First-principles data

| crystal | method | remark | result |
|---|---|---|---|
| monolayer penta-PdSe2 (free-standing) containing Nb_Pd | r2SCAN+rVV10 | a lower bound, as the guest's own compounds aren't counted; not checked against measurements | neutral defect formation energy (Se-rich, Nb from bcc Nb) -0.23 eV; neutral defect formation energy (Pd-rich, Nb from bcc Nb) 0.27 eV |
| Ni_Mo with an adjacent S vacancy in freestanding single-layer 2H-MoS2 | HSE | a hybrid suits the metal reservoir poorly; not checked against measurements | formation energy when neutral (from fcc Ni, bcc Mo and α-S) 5.72 eV |
| single Au adatom on a free-standing 2H WSe2 monolayer with 2% in-plane biaxial compression | rev-vdW-DF2 | its spin or shape changed in this method; not checked against measurements | neutral-state formation energy with face-centred cubic gold as the reference phase 2.51 eV |
| Si substitutional at the Se site of freestanding single-layer GaSe | HSE | not checked against measurements | formation energy when neutral (from diamond-structure Si and solid Se) 2.96 eV |
| Ag adatom defect on a suspended 1T-HfS2 monolayer | rev-vdW-DF2 | depends on the cell's size; not checked against measurements | neutral-state formation energy with face-centred cubic silver as the reference phase 1.45 eV |
| W_Mo–H_ad defect pair in a free-standing trigonal-prismatic (2H) MoTe2 monolayer | rev-vdW-DF2 | the same atoms are lower as another defect; not checked against measurements | formation energy when neutral (from bcc W, H2 gas and bcc Mo) 2.17 eV |
| an adatom of Fe on free-standing monolayer h-BN | r2SCAN+rVV10 | not checked against measurements | formation energy of the neutral defect relative to bulk bcc Fe 4.48 eV |
| Cl_S in the top S plane paired with the nearest-site Cl_S in the bottom plane of free-standing ML 2H-WS2 | HSE | a lower bound, as the guest's own compounds aren't counted; not checked against measurements | energy of formation when neutral, tungsten-rich, taking chlorine from Cl2 gas 0.70 eV; energy of formation when neutral, sulfur-rich, taking chlorine from Cl2 gas 3.44 eV |
| an adatom of In on free-standing monolayer GaS | rev-vdW-DF2 | not checked against measurements | charge-neutral formation energy relative to the elemental solid of In 1.45 eV |